Calculated properties

r2SCAN meta-GGA run on ScCuSb (R3m), elements: metals (remark: another defect is cheaper) finished: lowest antisite pair formation energy = 3.10 eV